Simulation summary

Q: What does DFT-PBEsol give for CeSb5 in C2/m?
A: The density of states N(E) averaged over approximately E_F ± 0.4 eV is 1.301 states/eV per atom.